SnAu2BaS4(011) surface (C2221, No. 20), AuS2 termination above 2 S by r2SCAN+rVV10 → specific surface energy 0.38 J/m²
Hf2Hg (I4/mmm), (001) surface, ending in half a plane of Hg over Hf by r2SCAN meta-GGA → specific surface energy 1.57 J/m²
Al2Pt3La(10-10) surface (P6/mmm, No. 191), a half layer of LaPt termination above Al by r2SCAN meta-GGA → specific surface energy 1.67 J/m²
SnMgHo(001) surface (I4/mmm, No. 139), Ho termination above Sn by r2SCAN meta-GGA → specific surface energy 0.84 J/m²
CrVO4-type iron vanadate(011) surface, 3 O termination above O by r2SCAN+U → specific surface energy 0.59 J/m²
Ni2Co3Fe2(100) surface (C2/m, No. 12), Fe termination above Co by r2SCAN meta-GGA → specific surface energy 2.57 J/m²
HgAl2Te4 (I-4), (100) surface, ending in Te over half a plane of Te and HgAl2 by r2SCAN+rVV10 → specific surface energy 0.50 J/m²
ScPtAl (Pnma), (100) surface, ending in Sc over Al by r2SCAN meta-GGA → specific surface energy 1.60 J/m²
holmium oxide (Ho2O3) (Ia-3, No. 206), (111) surface, 3 O termination above 3 O and 3 O by r2SCAN meta-GGA → specific surface energy 1.13 J/m²
Tb2CuGe4O12 (P-1), (110) surface, ending in O over GeO, O and O by r2SCAN meta-GGA → specific surface energy 0.81 J/m²
Bi3AsSe3(001) surface (P21/m, No. 11), Se termination above BiAs by r2SCAN+rVV10 → specific surface energy 0.35 J/m²
NaSr3NbO6 (R-3c), (11-20) surface, ending in 2 Sr over 2 O by r2SCAN meta-GGA → specific surface energy 0.98 J/m²
SnAlZn2Rh4(101) surface (P4/mmm, No. 123), a half layer of Zn termination above 2 Rh by r2SCAN meta-GGA → specific surface energy 2.04 J/m²
wolframite-type ScNbO4 (P2/c), (001) surface, ending in O over O and ScNb by r2SCAN meta-GGA → specific surface energy 1.42 J/m²
Sn3Pd(110) surface (Cmce, No. 64), 2 Sn termination above Pd by r2SCAN meta-GGA → specific surface energy 0.57 J/m²
AgSiTeO6(001) surface (C2/c, No. 15), a half layer of Ag termination above 3 O by r2SCAN meta-GGA → specific surface energy 0.79 J/m²
Ca4PdO6 (R-3c), (01-12) surface, ending in half a plane of Ca over O by r2SCAN meta-GGA → specific surface energy 1.48 J/m²
Ba2CoSi2O7 (C2/c), (110) surface, ending in O over O and Si by r2SCAN+U → specific surface energy 0.73 J/m²
yttrium oxyfluoride (YOF) (Pnma, No. 62), (201) surface, OF termination above O by r2SCAN meta-GGA → specific surface energy 0.82 J/m²
Sr2ZrTaO6 (C2/m), (001) surface, ending in half a plane of Zr over O by r2SCAN meta-GGA → specific surface energy 1.43 J/m²
V2SiO4(110) surface (Pnma, No. 62), 2 O termination above SiO by r2SCAN+U → specific surface energy 1.86 J/m²
SnGaPt2(001) surface (P21/m, No. 11), Ga termination above 2 Pt by r2SCAN meta-GGA → specific surface energy 1.05 J/m²
NaSrBO3 (P21/c), (001) surface, ending in Na over O by r2SCAN meta-GGA → specific surface energy 0.67 J/m²
WCuBa2O6(112) surface (I4/mmm, No. 139), a half layer of O termination above O by r2SCAN meta-GGA → specific surface energy 0.86 J/m²
C6H15NO8(001) surface (P21, No. 4), H (out of CH) termination above H, N, a half layer of H, a half layer of H, H, C, C (out of CH) and H2O by r2SCAN+rVV10 → specific surface energy 0.37 J/m²
PrNi2P2 (I4/mmm), (101) surface, ending in P over Ni by r2SCAN meta-GGA → specific surface energy 1.18 J/m²
AuCu3-type In3Sc(110) surface (Pm-3m, No. 221), a half layer of ScIn termination above 2 In by r2SCAN meta-GGA → specific surface energy 0.77 J/m²
magnesium germanium phosphide (MgGeP2) (I-42d, No. 122), (110) surface, P termination above MgGe by r2SCAN meta-GGA → specific surface energy 0.82 J/m²
6H-perovskite Ru2NiBa3O9(10-10) surface, a half layer of Ba2Ni2 termination above O by r2SCAN+U → specific surface energy 0.94 J/m²
K3NS2O6·H2O(010) surface (P-1, No. 2), OH termination above O by r2SCAN meta-GGA → specific surface energy 0.29 J/m²
cadmium sulfide (CdS) (P63mc, No. 186), (11-20) surface, CdS termination above CdS by r2SCAN+rVV10 → specific surface energy 0.57 J/m²
Ba3Si6O12N2(10-10) surface (P-3, No. 147), Si termination above O by r2SCAN meta-GGA → specific surface energy 1.35 J/m²